Simulation summary

Compound & System & Method & Remark & Result \\
\hline
CF3 adsorbed on bare C54-TiSi2(001) & coverage 0.64 per nm², intact & r2SCAN+rVV10 & the thin slab distorts; the surface is metastable, as it has a lower form & shortest adsorbate–surface F–Ti distance 2.24 Å; shortest adsorbate–surface C–Si distance 1.98 Å; largest C-F bond length change, adsorbed minus free molecule 0.138 Å \\
F2 on clean TiN(100) & coverage 0.86 per nm², reacted: split into 2 × F (on Ti), 1 F-F bond opened & vdW-DF2 & - & shortest adsorbate–surface F–Ti distance 1.84 Å \\
XeF2 on chlorinated rutile TiO2(110) (2.6 terminal Cl and 2.6 bridging Cl per nm²) & intact molecule, surface coverage 0.87 nm^-2 & r2SCAN+rVV10 & at best metastable, as a reacted form is lower in r2SCAN+rVV10 & shortest adsorbate–surface F–Ti distance 2.09 Å; largest Xe-F bond length change, adsorbed minus free molecule 0.114 Å \\